DFT results

According to r2SCAN+U, rhombohedral Rh$_{3}$FeCu$_{2}$O$_{7}$ (R3m) has a crystal density of 6.72 g/cm3 and a formation energy with respect to competing phases of 19 meV atom⁻¹.
According to r2SCAN, cubic AgNbLa$_{2}$ (Fm$\bar{3}$m) has a crystal density of 7.19 g/cm3, a formation energy with respect to competing phases of 370 meV atom⁻¹, an atomisation energy per atom of 4.06 eV per atom and a N(E$_{F}$) of 0.70 per eV per atom.
At the r2SCAN level, CaC2As2 (P-1) shows a crystal density of 3.98 g/cm3, a formation energy with respect to competing phases of 65 meV atom⁻¹, an atomisation energy per atom of 5.07 eV per atom and a N(E$_{F}$) of 0.11 per eV per atom.
At the r2SCAN level, Zr2TiO6 (P21/c) shows a crystal density of 5.35 g/cm3, a formation energy with respect to competing phases of 15 meV atom⁻¹ and an atomisation energy per atom of 7.27 eV per atom.
According to r2SCAN, Mn3Rh4Ge (R-3m) has a crystal density of 9.65 g/cm3, a formation energy with respect to competing phases of 193 meV atom⁻¹, an atomisation energy per atom of 4.77 eV per atom and a N(E$_{F}$) of 0.63 per eV per atom.
According to r2SCAN+U, Mg11Mn7Fe2GaRhTiGe7O40 (R3m) has a crystal density of 4.79 g/cm3.
At the r2SCAN level, rock salt ZnO shows a crystal density of 6.96 g/cm3 and an atomisation energy per atom of 3.69 eV per atom. When it is measured, the density is 6.91 g/cm³ (rock salt). When ZnO (P63mc) is measured, the cohesive energy is 728.18 kJ/mol (enthalpy of atomisation at 298.15 K).
At the r2SCAN level, orthorhombic MgLaSi$_{2}$ (Cmmm) shows a crystal density of 4.20 g/cm3, a formation energy with respect to competing phases of -31 meV atom⁻¹, an atomisation energy per atom of 4.37 eV per atom and a N(E$_{F}$) of 0.21 per eV per atom.
At the r2SCAN+U level, cubic CdCu$_{2}$O$_{4}$ (Fd$\bar{3}$m) shows a crystal density of 6.40 g/cm3 and a formation energy with respect to competing phases of 83 meV atom⁻¹.
According to r2SCAN, monoclinic AgLa$_{3}$O$_{5}$ (P2$_{1}$/m) has a crystal density of 6.45 g/cm3 and an atomisation energy per atom of 6.28 eV per atom.
According to r2SCAN+rVV10, Ga3Bi5 (C2/m) (no spin) has a crystal density of 8.88 g/cm3, an atomisation energy per atom of 2.72 eV per atom and a N(E$_{F}$) of 0.116 per eV per atom.
According to r2SCAN, rhombohedral Co$_{3}$V$_{5}$Y (R$\bar{3}$m) has a crystal density of 6.55 g/cm3, a formation energy with respect to competing phases of 267 meV atom⁻¹, an atomisation energy per atom of 4.51 eV per atom and a N(E$_{F}$) of 0.81 per eV per atom.
At the r2SCAN level, orthorhombic RuBaF$_{5}$ (P2$_{1}$2$_{1}$2$_{1}$) shows a crystal density of 5.54 g/cm3, a formation energy with respect to competing phases of 34 meV atom⁻¹ and an atomisation energy per atom of 4.73 eV per atom.
At the r2SCAN+rVV10 level, orthorhombic V$_{2}$Cr$_{2}$CdAgSe$_{8}$ (Imm2) shows a crystal density of 5.73 g/cm3, a formation energy with respect to competing phases of 35 meV atom⁻¹, an atomisation energy per atom of 3.87 eV per atom and a N(E$_{F}$) of 0.37 per eV per atom.
According to r2SCAN+rVV10, monoclinic BiAlMnSc$_{2}$ (P2$_{1}$) has a crystal density of 5.86 g/cm3, a formation energy with respect to competing phases of 77 meV atom⁻¹, an atomisation energy per atom of 4.15 eV per atom and a N(E$_{F}$) of 0.49 per eV per atom.
According to r2SCAN, trigonal AlRu$_{3}$Cr$_{2}$ (P$\bar{3}$m1) has a crystal density of 9.10 g/cm3, a formation energy with respect to competing phases of 58 meV atom⁻¹, an atomisation energy per atom of 5.10 eV per atom and a N(E$_{F}$) of 0.79 per eV per atom.
At the r2SCAN+rVV10 level, orthorhombic ZnHg$_{2}$S$_{3}$ (P2$_{1}$2$_{1}$2$_{1}$) shows a crystal density of 6.73 g/cm3, a formation energy with respect to competing phases of 105 meV atom⁻¹ and an atomisation energy per atom of 2.45 eV per atom.
According to r2SCAN, hexagonal Sc$_{3}$B (P6$_{3}$/mmc) has a crystal density of 2.88 g/cm3, a formation energy with respect to competing phases of 292 meV atom⁻¹, an atomisation energy per atom of 4.61 eV per atom and a N(E$_{F}$) of 0.66 per eV per atom.
According to r2SCAN, Rb2GeF6 (Immm) has a crystal density of 3.63 g/cm3, a formation energy with respect to competing phases of 140 meV atom⁻¹ and an atomisation energy per atom of 4.05 eV per atom.
According to r2SCAN+rVV10, Nb3SbS6 (P6322) has a crystal density of 4.91 g/cm3, a formation energy with respect to competing phases of 13 meV atom⁻¹ and an atomisation energy per atom of 5.27 eV per atom.
At the r2SCAN level, tetragonal Zn$_{2}$HfMg (I4/mmm) shows a crystal density of 8.01 g/cm3, a formation energy with respect to competing phases of 19 meV atom⁻¹, an atomisation energy per atom of 2.95 eV per atom and a N(E$_{F}$) of 0.33 per eV per atom.
At the r2SCAN level, orthorhombic Al$_{2}$BaGe (Cmcm) shows a crystal density of 4.37 g/cm3, a formation energy with respect to competing phases of 51 meV atom⁻¹, an atomisation energy per atom of 3.68 eV per atom and a N(E$_{F}$) of 0.30 per eV per atom.
At the r2SCAN+rVV10 level, monoclinic InNi$_{2}$Sb$_{3}$ (P2$_{1}$) shows a crystal density of 8.00 g/cm3, a formation energy with respect to competing phases of 85 meV atom⁻¹, an atomisation energy per atom of 3.64 eV per atom and a N(E$_{F}$) of 0.39 per eV per atom.
According to r2SCAN, Mn2PdPt (Cmmm) has a crystal density of 11.64 g/cm3, a formation energy with respect to competing phases of -14 meV atom⁻¹, an atomisation energy per atom of 4.73 eV per atom and a N(E$_{F}$) of 0.09 per eV per atom.